{"formula": "SrBePF", "sg": "P4/nmm", "xc": "HSE", "calculated smallest direct gap [eV]": 2.02, "calculated band-gap energy (incl. SOC) [eV]": 1.99}
{"formula": "MoO8RbS2", "sg": "P-3", "xc": "HSE", "calculated smallest direct gap [eV]": 4.77}
{"formula": "Li3Mg2NpO6", "sg": "C2/m", "xc": "r²SCAN", "calculated smallest direct gap [eV]": 1.11, "calculated band-gap energy (incl. SOC) [eV]": 1.06}
{"formula": "P4SiSr3", "sg": "Pnma", "xc": "HSE", "calculated smallest direct gap [eV]": 1.97, "calculated band-gap energy (incl. SOC) [eV]": 1.95}
{"formula": "orthorhombic perovskite yttrium scandate", "xc": "HSE", "calculated smallest direct gap [eV]": 6.33, "calculated band-gap energy (incl. SOC) [eV]": 6.33, "lab value": "YScO3 (phase not stated): band gap = 5.8 eV (film, co-sputtered on Ge)"}
{"formula": "Li11GeAs5", "sg": "Cm", "xc": "HSE", "calculated smallest direct gap [eV]": 0.19, "calculated band-gap energy (incl. SOC) [eV]": 0.19, "calculated SOC-corrected minimum direct gap [eV]": 0.19}
{"formula": "Bi2CoO8Ru", "sg": "Cmmm", "xc": "HSE", "calculated smallest direct gap [eV]": 0.99}
{"formula": "Cl2F6K3Ta", "sg": "P-3m1", "xc": "HSE", "calculated smallest direct gap [eV]": 5.32, "calculated band-gap energy (incl. SOC) [eV]": 5.18, "calculated SOC-corrected minimum direct gap [eV]": 5.18}